{"formula": "fluorinated (-111) surface of monoclinic ZrO2 with 18.0 F atoms per nm²", "case": "ligand transfer F* + Si(CH3)3(NMe2) → NMe2* + SiF(CH3)3, which hands NMe2 to a top Zr atom (originally bonded to 5 F and 3 O), 1.33 nm² surface cell", "xc": "r2SCAN+rVV10", "remark": "this method missed its lab check on barriers; a lower path may exist; the starting site has a lower form; the surface is metastable, as it has a lower form", "Ea from the adsorbed state [eV]": 1.16, "ETS relative to the separated reactants [eV]": 0.53, "Ea,rev (from the adsorbed products) [eV]": 0.83, "maximum energy climb along the path through desorption, from any state to a later one [eV]": 1.16}
{"formula": "Nb(110) with 0.8 F per nm² on its terrace", "case": "etch step *NbF3 + *F → NbF4(g) (the Nb is an adatom, and takes F from the terrace), 1.23 nm² cell", "xc": "RPBE//r2SCAN+rVV10", "remark": "not checked against measurements; a higher saddle may lie on the way", "kinetic barrier [eV]": 0.29, "Ea,rev (from the adsorbed products) [eV]": 0.46}